compound	case	functional	remark	mean optical permittivity
Pca2_1 ZrO2:(Gd,Si) with 12.5% Gd and 6.25% Si on the cation sublattice and 3.12% charge-compensating V_O on the O sublattice	0 GPa, Zr26Gd4Si2O62 quasirandom supercell, single configuration	HSE06	not checked against measurements; the polar phase is strongly distorted	4.44
Hf0.5Zr0.5O2 with the monoclinic P21/c structure and 18.8% cationic substitution by Sn	0 GPa, Hf13Zr13Sn6O64 quasirandom supercell, single configuration	PBEsol	not checked against measurements	5.10
tetragonal (P42/nmc) Hf0.5Zr0.5O2:Er with Er at a cation-site fraction of 18.8% and compensating V_O at an O-site fraction of 4.69%	0 GPa, Hf13Zr13Er6O61 quasirandom supercell, single configuration	HSE06	not checked against measurements; the tetragonal cell is distorted, and is tetragonal only on average; nearer to cubic than to tetragonal	4.41
(Sc, Nb) co-doped monoclinic HfO2 (P21/c) with 12.5% Sc and 12.5% Nb on the cation sites	0 GPa, Hf24Sc4Nb4O64 quasirandom supercell, single configuration	PBEsol	not checked against measurements	5.22
monoclinic (P21/c) HfO2 with Si on 3.12% of the cation sites and Ti on 3.12% of the cation sites	stress-free, one quasi-random Hf30SiTiO64 cell	PBEsol	not checked against measurements	4.98
tetragonal (P42/nmc) Hf0.5Zr0.5O2:Y with Y at a cation-site fraction of 12.5% and compensating V_O at an O-site fraction of 3.12%	epitaxial constraint: polar phase (111), biaxial strain +2%, orientation of lowest energy for this phase, 1 SQS, Hf14Zr14Y4O62	r2SCAN	not checked against measurements; the tetragonal cell is distorted, and is tetragonal only on average	4.71
polar orthorhombic (Pca21) HfO2 with N on 3.12% of the anion sites and F on 3.12% of the anion sites	Hf32O60N2F2 periodic cell, no epitaxial constraint, relaxed lattice	PBEsol	not checked against measurements	5.16
tetragonal (P42/nmc) HfO2 with uncompensated vacancies on 4.69% of the O sites	stress-free, Hf32O61 cell	PBEsol	not checked against measurements; the cell is held, and may deform if free	5.80
monoclinic (P21/c) HfO2 with Co on 3.12% of the cation sites and compensating vacancies on 1.56% of the O sites	stress-free, one quasi-random Hf31CoO63 cell	PBEsol	not checked against measurements	4.97
dual cation-doped m-ZrO2 (P21/c) with Al on 6.25% and Si on 3.12% of cation sites and charge-compensating vacancies on 1.56% of O sites	0 GPa, Zr29Al2SiO63 quasirandom supercell, single configuration	PBEsol	not checked against measurements	5.09
(In, Ta) co-doped monoclinic ZrO2 (P21/c) with 3.12% In and 3.12% Ta on the cation sites	0 GPa, Zr30InTaO64 quasirandom supercell, single configuration	LDA	not checked against measurements	5.31
polar orthorhombic (Pca21) HfO2 with Be on 3.12% of the cation sites and compensating vacancies on 1.56% of the O sites	0 GPa, Hf31BeO63 quasirandom supercell, single configuration	r2SCAN+rVV10	not checked against measurements	4.65